Calculated properties

Within r²SCAN+rVV10, a surface O atom (bonded to 2 Si, and to Zr of the adsorbate; 0.6 Å below the adsorbate-free surface's top heavy atom) beside intact adsorbed Zr(NEtMe)4 on dried a-SiO₂ slab with a free OH coverage of 1.4 nm⁻² and strained Si exposed at the surface (θ = 0.69 nm⁻²) (remark: one small patch, and a learned potential made the glass; the surface is metastable, as it has a lower form; at best metastable, as a reacted form is lower) is found to have a minimum O–Si bond length of 1.63 angstrom, a distance from O to its farthest bonded Si neighbor of 1.90 angstrom and an O–Zr bond length to the adsorbate of 2.36 angstrom.